Calculated properties

3C-SiC(110) (F-43m), 4.6-Å-thick slab passivated with hydrogen
functional: r²SCAN
remark: doubtful: it includes the strain energy of another functional's geometry
γ (relative to bulk and molecular H2): -0.033 J m-2

zinc-blende Si0.5Ge0.5(110) (F-43m), 5.9-Å-thick slab passivated with hydrogen
functional: GGA-PBEsol
γ (relative to bulk and molecular H2): 0.255 J m-2

Si-III(001), 6.7-Å-thick slab passivated with hydrogen
functional: r²SCAN
γ (relative to bulk and molecular H2): 0.022 J m-2

R8 Ge(11-20) (R-3), 17.5-Å-thick slab passivated with hydrogen
functional: GGA-PBE
γ (relative to bulk and molecular H2): 0.483 J m-2

C (Fd-3m), (111) surface, 12.3 Å film, hydrogen-capped
functional: PET-OMat-S (machine-learned potential)
γ (relative to bulk and molecular H2): -0.997 J m-2

ordered Si0.5Sn0.5(100) (Imm2), 6.3-Å-thick slab passivated with hydrogen
functional: LDA
remark: doubtful: it includes the strain energy of another functional's geometry
γ (relative to bulk and molecular H2): 0.078 J m-2

α-Sn(311) (Fd-3m), 11.8-Å-thick slab passivated with hydrogen
functional: SevenNet-0 (machine-learned potential)
γ (relative to bulk and molecular H2): 0.551 J m-2